DFT results

the reaction Si₃H₈* + F* → SiH₃SiH₂SiH₂* + HF* on Si-terminated tetragonal WSi₂(112) precovered with 14.5 F per nm² (slab cell with a surface area of 1.24 nm²) was studied in RPBE//rev-vdW-DF2 (remark: the surface itself rearranges; the layer rearranges into a lower form than its reference; the layer rearranges into a higher form than its reference, and a lower one may exist; the layer has a lower arrangement that the search missed; may include a further rebuilding of the surface), where its E_a,rev (from separately adsorbed products) equals 1.97 eV.
the reaction Al(CH3)* → Al* + CH3* on Al/Ir-terminated IrAl(110) precovered with 9.8 Al per nm² (1.02 nm² cell) was studied in r²SCAN+rVV10//rev-vdW-DF2 (remark: the same calculation in rev-vdW-DF2 missed its lab check on clean surfaces' barriers; the search may have missed a lower arrangement of the layer), where its E_a,rev (from separately adsorbed products) equals 0.59 eV and its transition-state destabilisation relative to the clean surface, both energies referenced to the gas (positive = less stable) equals -0.54 eV.
surface Si₃H₈ splitting into SiH₃SiH₂ and SiH₃, all adsorbed, on Ni/Si-terminated NiSi(111) precovered with 2.6 PF₃ per nm² (slab cell with a surface area of 1.16 nm²) was studied in r²SCAN+rVV10//rev-vdW-DF2 (remark: the same calculation in rev-vdW-DF2 missed its lab check on clean surfaces' barriers; the layer rearranges into a higher form than its reference, and a lower one may exist; a lower path, on which other bonds change too, may exist), where its E_a,rev (from separately adsorbed products) equals 2.53 eV, its apparent activation barrier, referenced to the gas-phase reactant equals 0.40 eV and its transition-state destabilisation relative to the clean surface, both energies referenced to the gas (positive = less stable) equals 0.65 eV.
Within optB88-vdW//rev-vdW-DF2, the reaction HCOOH* → CHOH* + O* on Ru(0001) precovered with 1.3 COD per nm² (1.59 nm² cell, cod: 1,5-cyclooctadiene) (remark: the same calculation in rev-vdW-DF2 missed its lab check on clean surfaces' barriers; an adsorbed state may be short-lived) is found to have an E_a,rev (from separately adsorbed products) of 1.18 eV.
Within RPBE//rev-vdW-DF2, the reaction SiCl4* → SiCl3* + Cl* on Si-terminated PtSi(011) (axes b < a < c) precovered with 5.1 Cl per nm² (slab cell with a surface area of 1.58 nm²) (remark: the surface itself rearranges; the layer rearranges into a higher form than its reference, and a lower one may exist; the barrier may be too high, as the path starts above the reactants' lowest state) is found to have an E_a,rev (from separately adsorbed products) of 0.64 eV.
Si₂H₆* dissociating to SiH₃SiH₂* + H* on Rh(111) at 2.5 Me-amd/nm² (1.57 nm² cell, Me-amd: N,N'-dimethylacetamidinate) was studied in rev-vdW-DF2 (remark: this method missed its lab check on clean surfaces' barriers; an adsorbate has partly split; the saddle has no imaginary mode on a rigid slab; the saddle is mainly another motion than the bond's breaking; further bonds break past the saddle), where its E_a,rev (from separately adsorbed products) equals 4.50 eV.
the surface step Si₃H₈* → SiH₃SiHSiH₃* + H* on the Ni termination of δ-Ni₂Si(100) (cell axes b < a < c) covered beforehand with 5.7 CO per nm² (slab cell with a surface area of 1.05 nm²) was studied in optB88-vdW//rev-vdW-DF2 (remark: the same calculation in rev-vdW-DF2 missed its lab check on clean surfaces' barriers; the layer rearranges into a higher form than its reference, and a lower one may exist; an adsorbate has partly split), where its E_a,rev (from separately adsorbed products) equals 0.81 eV.
Within optB88-vdW//rev-vdW-DF2, Si₃H₈* → SiH₃SiHSiH₃* + H* on Ru/Si-terminated CsCl-type RuSi(110) with 12.3 O/nm² preadsorbed (slab cell with a surface area of 0.97 nm²) (remark: the same calculation in rev-vdW-DF2 missed its lab check on clean surfaces' barriers; the surface itself rearranges; an adsorbed state may be short-lived; the layer rearranges into a lower form than its reference; the layer has a lower arrangement that the search missed; the barrier may be too high, as the path starts above the reactants' lowest state; counts from the reactant's rearranged layer; the top may be too high, as its layer is in a higher form than the reactant's; the search may have missed a lower arrangement of the layer; may include a further rebuilding of the surface; a lower path, on which other bonds change too, may exist) is found to have an E_a,rev (from separately adsorbed products) of 1.00 eV.
Within rev-vdW-DF2, N₂O(ad) → NO(ad) + N(ad) on EtCp/Mo(110) (EtCp precoverage 2.3 × 10¹⁴ cm⁻²) (slab cell with a surface area of 1.75 nm²) (remark: this method missed its lab check on clean surfaces' barriers) is found to have an E_a,rev (from separately adsorbed products) of 2.22 eV and an apparent activation barrier, referenced to the gas-phase reactant of -2.62 eV.
Within r²SCAN+rVV10//rev-vdW-DF2, the ALD surface step CH₃OH* + F* → CH₃O* + HF* on Ir(211) with 12.8 nm⁻² of preadsorbed F (slab cell with a surface area of 1.09 nm²) (remark: the same calculation in rev-vdW-DF2 missed its lab check on clean surfaces' barriers; the layer rearranges into a higher form than its reference, and a lower one may exist; an adsorbed state may be short-lived) is found to have an E_a,rev (from separately adsorbed products) of 0.39 eV.
the reaction Si2H6* → 2 SiH3* on Si-terminated tetragonal MoSi2(112) precovered with 4.0 N(CH3)2 per nm² (slab cell with a surface area of 1.24 nm²) was studied in rev-vdW-DF2 (remark: this method missed its lab check on clean surfaces' barriers; an adsorbed state may be short-lived; the barrier may be too high, as the path starts above the reactants' lowest state), where its E_a,rev (from separately adsorbed products) equals 1.75 eV.
Within RPBE//rev-vdW-DF2, the reaction SiH4* + F* → SiH3* + HF* on Si-terminated IrSi(011) (axes b < a < c) precovered with 5.1 F per nm² (1.57 nm² cell) (remark: the barrier may be too high, as the path starts above the reactants' lowest state; DFT didn't follow the whole path) is found to have an E_a,rev (from separately adsorbed products) of 2.39 eV.
the reaction Si2H6* + Cl* → SiH3SiH2* + HCl* on Co/Si-terminated CoSi(100) precovered with 8.5 Cl per nm² (1.17 nm² cell) was studied in RPBE//rev-vdW-DF2 (remark: the surface itself rearranges; the layer rearranges into a higher form than its reference, and a lower one may exist), where its E_a,rev (from separately adsorbed products) equals 1.55 eV.
Within optB88-vdW//rev-vdW-DF2, surface reaction Si₃H₈* → SiH₃SiH₂* + SiH₃* over Si-terminated C54-phase TiSi₂(111) pre-covered by 3.7 adsorbed N(CH₃)₂ per square nanometre (slab cell with a surface area of 1.36 nm²) (remark: the same calculation in rev-vdW-DF2 missed its lab check on clean surfaces' barriers; the layer rearranges into a higher form than its reference, and a lower one may exist; a lower path, on which other bonds change too, may exist) is found to have an E_a,rev (from separately adsorbed products) of 1.25 eV.
the AlH(CH₃)₂* → AlH(CH₃)* + CH₃* step on Al-terminated Al₃Ti(110) already holding 3.6 CH₃CH(CH₃)O* per nm² (slab cell with a surface area of 1.4 nm²) was studied in RPBE//rev-vdW-DF2 (remark: the layer rearranges into a higher form than its reference, and a lower one may exist; only an estimate, as no saddle converged), where its E_a,rev (from separately adsorbed products) equals 0.69 eV and its apparent activation barrier, referenced to the gas-phase reactant equals 0.41 eV.
Within rev-vdW-DF2, the reaction HI* → H* + I* on Si-terminated MnP-type RhSi(011) (axes b < a < c) precovered with 8.8 I per nm² (slab cell with a surface area of 1.58 nm²) (remark: this method missed its lab check on clean surfaces' barriers; the layer rearranges into a higher form than its reference, and a lower one may exist; the barrier may be too high, as the path starts above the reactants' lowest state; the barrier may be too low, as DFT didn't follow the whole path) is found to have an E_a,rev (from separately adsorbed products) of 1.00 eV.